{"compound": "clean (10-10) surface of AlN", "system": "C atom (in C6O5W; bonded to W, and to N of the surface) of reacted W(CO)6 (split into C6O5W (on Al and N) and O (on Al)), adsorbate coverage of 1.08 per nm²", "method": "r2SCAN+rVV10", "remark": "other products may be lower", "bond length C-W [Å]": 2.11, "bond length C-N (to the surface) [Å]": 1.18, "height above the adsorbate-free surface's top heavy atom [Å]": 2.3}